Simulation summary

crystal; symmetry; system; theory; mean outward shift of the defect site's first shell of neighbours [Å]; largest shift of a host atom [Å]
Hf2Zr2C3N; R-3m; neutral nitrogen on the carbon site (N_C) (next to 3 Hf and 3 Zr), 32 atoms per supercell; GGA-PBEsol; 0.007; 0.026